Calculated properties

- PtSSe (Se-Pt-S from the bottom) on ZrS2 bilayer with the top layer displaced halfway from the AbC AbC toward the AbC BcA stacking, bottom-up stacking notation, uppercase anions, strained into a commensurate 1×1 cell: rev-vdW-DF2 (remark: not checked against measurements; sensitive to the choice of valence shells) interlayer sliding energy measured from the AbC AbC registry 30.04 meV per unit cell, interlayer separation measured between the facing planes of atoms 3.091 Å
- bilayer of PtSSe (Se-Pt-S from the bottom) on PtSSe (S-Pt-Se from the bottom) in AbC BcA stacking, stacking order: bottom → top, anions: uppercase: optB86b-vdW (remark: not checked against measurements; sensitive to the choice of valence shells) interlayer sliding energy measured from the AbC AbC registry 16.33 meV per unit cell, interlayer separation measured between the facing planes of atoms 3.114 Å